Calculated properties

The (0001) surface plane of Al3Zn4 (P6_3/m, hexagonal) (11.5 Å thick film) was studied in GGA-PBEsol, where its calculated energy band gap equals 0.0 eV.
Al2AgTi (I-4m2, tetragonal) was studied in PBEsol+SOC, where its calculated energy band gap equals 0.0 eV.
Within AK13, In2Al2GaBP6 (Cm, monoclinic) is found to have a calculated energy band gap of 1.4 eV.
The (110) surface of HfTi4C2N3 (I4mm) (6.5 Å film) was studied in HSE06 hybrid DFT, where its calculated energy band gap equals 0.0 eV.